compound, system, method, ground-state spin multiplicity
gaseous Cu(SiCl3)(acac), acac: acetylacetonate, ωB97M-V//ωB97X-D3(BJ), 2
gaseous Ni(allyl)(hfac)⁺, "rearranged, cation of: (allyl)(hexafluoroacetylacetonato)nickel", ωB97M-V//ωB97X-D3(BJ), 2
gaseous RhH(acac)(SH), acac: acetylacetonate, ωB97M-V//ωB97X-D3(BJ), 1
gaseous Ru(CO)4(py)⁺, cation of: tetracarbonyl(pyridine)ruthenium, ωB97M-V//ωB97X-D3(BJ), 2